Simulation summary

At the HSE06 level, Au2Ga2S3Se (C2) (on the lattice of Ag2Ga2S3Se) shows a mean NN distance of 2.338 Å and a mean bond length between the Au site and its 4 nearest neighbours of 2.666 Å.
At the r2SCAN level, tetragonal Ti2Sn (I4/mmm) (+3.6% shear strain between [001] and [100]) shows a mean NN distance of 2.833 Å, a shortest Sn–X distance (X in the first shell) of 2.869 Å and a maximum first-shell Sn–neighbour separation r_max of 2.995 Å.
At the r2SCAN level, orthorhombic MnGa (Cmcm) (+3.6% shear strain between [100] and [010]) shows a mean NN distance of 2.545 Å, a shortest Mn–X distance (X in the first shell) of 2.545 Å and a maximum first-shell Mn–neighbour separation r_max of 3.067 Å.
At the r2SCAN level, orthorhombic VMo (Imma) (on the lattice of NbMo) shows a mean NN distance of 2.767 Å and a mean bond length between the V site and its 14 nearest neighbours of 2.977 Å.
At the r2SCAN level, HfCuZn4 (P6/mmm) (on the lattice of HfPdZn4) shows a mean NN distance of 2.595 Å and a mean bond length between the Cu site and its 14 nearest neighbours of 2.826 Å.
At the PBEsol level, cubic titanium disulfide (+4.5% shear strain between [110] and [001]) shows a mean NN distance of 2.401 Å, a shortest Ti–X distance (X in the first shell) of 2.392 Å and a maximum first-shell Ti–neighbour separation r_max of 2.419 Å.
At the r2SCAN level, orthorhombic TiNb2Mo3 (Cmm2) (+3.6% biaxial strain in the (100) plane, other dimensions held) shows a mean NN distance of 2.768 Å, a shortest Mo–X distance (X in the first shell) of 2.723 Å and a maximum first-shell Mo–neighbour separation r_max of 3.316 Å.
According to r2SCAN, rhombohedral LaAuCuGa (R3m) (on the lattice of LaNiCuGa) has a mean NN distance of 2.637 Å and a mean bond length between the Au site and its 7 nearest neighbours of 2.729 Å.
According to r2SCAN, post-perovskite magnesium metagermanate (Cmcm) (+2% biaxial strain in the (010) plane, other dimensions held) has a mean NN distance of 1.947 Å, a shortest Ge–X distance (X in the first shell) of 1.924 Å and a maximum first-shell Ge–neighbour separation r_max of 1.928 Å.
According to r2SCAN, YIn2AlN4 (I-4) (on the lattice of ScIn2AlN4) has a mean NN distance of 1.980 Å and a mean bond length between the Y site and its 4 nearest neighbours of 2.201 Å.
At the r2SCAN level, tetragonal TiNbVBi (I4/mmm) (+1% biaxial strain in the (100) plane, other dimensions held) shows a mean NN distance of 2.806 Å, a shortest Bi–X distance (X in the first shell) of 2.968 Å and a maximum first-shell Bi–neighbour separation r_max of 3.023 Å.
According to HSE06, antiferrodistortive strontium titanate (+1.2% shear strain between [110] and [001]) has a mean NN distance of 2.091 Å, a shortest Ti–X distance (X in the first shell) of 1.948 Å and a maximum first-shell Ti–neighbour separation r_max of 1.950 Å.
According to r2SCAN, orthorhombic Hg3STe2 (Imm2) (on the lattice of Cd3STe2) has a mean NN distance of 2.650 Å and a mean bond length between the Hg site and its 4 nearest neighbours of 2.744 Å.
At the PBEsol level, tetragonal CaTiGa (P4/nmm) (on the lattice of CaScGa) shows a mean NN distance of 2.883 Å and a mean bond length between the Ti site and its 4 nearest neighbours of 2.667 Å.
At the r2SCAN level, tetragonal Cs2K2OAt2 (I4/mmm) (on the lattice of Cs2Rb2OAt2) shows a mean NN distance of 3.084 Å and a mean bond length between the K site and its 2 nearest neighbours of 2.872 Å.
According to r2SCAN, monoclinic SnSi2 (C2/m) (on the lattice of GeSi2) has a mean NN distance of 2.309 Å and a mean bond length between the Sn site and its 4 nearest neighbours of 2.514 Å.
At the r2SCAN level, TiIrRhIn (I-4m2) (+1% biaxial strain in the (001) plane, other dimensions held) shows a mean NN distance of 2.758 Å, a shortest Ti–X distance (X in the first shell) of 2.758 Å and a maximum first-shell Ti–neighbour separation r_max of 3.014 Å.
At the r2SCAN level, tetragonal MgCu2Ga (P4/mmm) (+3.6% shear strain between [100] and [001]) shows a mean NN distance of 2.595 Å, a shortest Ga–X distance (X in the first shell) of 2.595 Å and a maximum first-shell Ga–neighbour separation r_max of 2.879 Å.
According to r2SCAN, rhombohedral In3Al2P3Sb2 (R3m) (+1.5% shear strain between [11-20] and [0001]) has a mean NN distance of 2.537 Å, a shortest Sb–X distance (X in the first shell) of 2.625 Å and a maximum first-shell Sb–neighbour separation r_max of 2.815 Å.
According to PBEsol, hexagonal BaCuSn (P-6m2) (on the lattice of BaAuSn) has a mean NN distance of 3.050 Å and a mean bond length between the Cu site and its 3 nearest neighbours of 2.805 Å.
At the r2SCAN level, BaPtSeO6 (P312) (on the lattice of BaPtTeO6) shows a mean NN distance of 1.972 Å and a mean bond length between the Se site and its 6 nearest neighbours of 1.852 Å.
According to r2SCAN, tetragonal IrPtCu2 (P4mm) (on the lattice of IrNiCu2) has a mean NN distance of 2.478 Å and a mean bond length between the Pt site and its 12 nearest neighbours of 2.629 Å.
According to r2SCAN, tetragonal B7NAs6 (I-4m2) (on the lattice of B7NP6) has a mean NN distance of 1.903 Å and a mean bond length between the As site and its 4 nearest neighbours of 1.948 Å.
At the r2SCAN level, rhombohedral Mo3N (R-3c) (on the lattice of Ti3N) shows a mean NN distance of 2.098 Å and a mean bond length between the Mo site and its 2 nearest neighbours of 2.098 Å.
According to r2SCAN, Li2Ga (Cmcm) (+2% uniaxial strain along [010], other dimensions held) has a mean NN distance of 2.651 Å, a shortest Ga–X distance (X in the first shell) of 2.593 Å and a maximum first-shell Ga–neighbour separation r_max of 3.240 Å.
At the r2SCAN level, monoclinic Pd4InGaAl4 (C2/m) (-3% uniaxial strain along [001], other dimensions held) shows a mean NN distance of 2.499 Å, a shortest Ga–X distance (X in the first shell) of 2.500 Å and a maximum first-shell Ga–neighbour separation r_max of 2.585 Å.
At the HSE06 level, hexagonal rubidium dichloroiodide (RbICl2) (P63/mmc) (on the lattice of KICl2) shows a mean NN distance of 2.705 Å and a mean bond length between the Rb site and its 6 nearest neighbours of 3.214 Å.
At the r2SCAN level, chlorargyrite (silver chloride) (+1.6% uniaxial strain along [111], other dimensions held) shows a mean NN distance of 2.787 Å, a shortest Cl–X distance (X in the first shell) of 2.787 Å and a maximum first-shell Cl–neighbour separation r_max of 2.787 Å.
According to r2SCAN, monoclinic Rh3NiGa2 (P2/m) (on the lattice of Rh3PtGa2) has a mean NN distance of 2.604 Å and a mean bond length between the Ni site and its 12 nearest neighbours of 2.712 Å.
According to r2SCAN, CaF2-type cobalt disilicide (+2% biaxial strain in the (001) plane, other dimensions held) has a mean NN distance of 2.332 Å, a shortest Co–X distance (X in the first shell) of 2.332 Å and a maximum first-shell Co–neighbour separation r_max of 2.332 Å.
At the PBEsol level, tetragonal La4Al2O (I4/mmm) (on the lattice of La4Ga2O) shows a mean NN distance of 2.696 Å and a mean bond length between the Al site and its 9 nearest neighbours of 3.315 Å.
According to r²SCAN+rVV10, orthorhombic W3SnSe4Te4 (Pmm2) (on the lattice of W3VSe4Te4) has a mean NN distance of 2.632 Å and a mean bond length between the Sn site and its 6 nearest neighbours of 2.872 Å.